Simulation summary

Y2Pt3PdCd2 (P3m1) | DFT (PBEsol) | second-order elastic constant C33: 193.4 GPa | second-order elastic constant C44: 38.31 GPa | polycrystalline Poisson's ratio ν (Hill average): 0.356 | v_L (polycrystal): 3.971 km/s | v_t (polycrystal): 1.880 km/s | Debye temperature (elastic): 233.8 K
hexagonal MoAu7 (P-6m2) | DFT (r2SCAN) | second-order elastic constant C33: 258.0 GPa | second-order elastic constant C44: 36.43 GPa | polycrystalline Poisson's ratio ν (Hill average): 0.403 | v_L (polycrystal): 3.453 km/s | v_t (polycrystal): 1.390 km/s | Debye temperature (elastic): 181.2 K